compound & symmetry & system & theory & remark & result \\
\hline
monoclinic Cu$_{2}$SeSnTe$_{3}$Zn & Cm & ε$_{biax}$ = +3% in the (001) plane, all other strains zero & r2SCAN meta-GGA & - & mean nearest-neighbor separation 2.566 angstrom; shortest Se nearest-neighbour distance 2.483 angstrom; longest Se–X distance (X = first-shell neighbor) 2.668 angstrom \\
trigonal GaSbSi & P$\bar{3}$m1 & - & HSE06 hybrid DFT & without LO-TO splitting & maximum zone-center phonon frequency (no LO-TO splitting) 426 cm-1 \\
tetragonal Lu$_{4}$NbSi$_{4}$V$_{3}$ & I$\bar{4}$2m & - & BEEF-vdW & - & net spin moment 0.2 μB/atom \\
Cu2GaAlSeS3 & P1 & - & r2SCAN meta-GGA & - & harmonic mean of the directional hole effective masses 0.554 mₑ; highest zone-center phonon frequency of the computed cell 432.1 cm-1; enthalpy of mixing ΔH$_{mix}$ from the I$\bar{4}$ end members Cu$_{2}$GaAlSe$_{4}$ and Cu$_{2}$GaAlS$_{4}$ 5.148 meV per atom \\
CdZn7Se2Te6 & Pmm2 & +0.8% biaxial strain in the (010) plane & r2SCAN meta-GGA & - & minimum optical phonon frequency ω$_{min}$ at the Γ point (imaginary modes negative) 32.67 cm-1; average high-frequency dielectric constant 7.575; zero-frequency electronic refractive index (directional average) 2.752 \\
orthorhombic Ca$_{2}$NiPdZn & Imm2 & under an applied pressure of 20 GPa & DFT (PBEsol) & without LO-TO splitting & maximum zone-center phonon frequency (no LO-TO splitting) 305 cm-1 \\
cubic ordered Ti$_{3}$Al$_{0.5}$In$_{0.5}$N & Fm$\bar{3}$m & - & OFR2 & - & D(E) averaged from about 0.4 eV below to about 0.4 eV above E$_{F}$ 1.074 states/eV per atom; enthalpy of mixing ΔH$_{mix}$ from the Pm$\bar{3}$m end members Ti$_{3}$InN and Ti$_{3}$AlN 6.510 meV per atom \\
rhombohedral AsInSeZn & R3m & - & HSE06 hybrid DFT & - & cell volume per atom 26 Å³/atom \\
cubic Al$_{4}$HfTa & F$\bar{4}$3m & - & HSE06 hybrid DFT & - & theoretical bandgap energy 0.0 eV \\
orthorhombic PbSSe$_{3}$Zn$_{3}$ & Pmm2 & - & OFR2 & - & electron effective mass m* 0.28 mₑ \\
orthorhombic GeO$_{4}$Ti & Cmmm & - & DFT (PBEsol) & - & formation energy per atom -2.4 eV per atom \\
orthorhombic H$_{2}$HfTe & Pmn2$_{1}$ & - & TPSS & doubtful: it includes the strain energy of another functional's geometry & formation energy per atom -0.6 eV per atom \\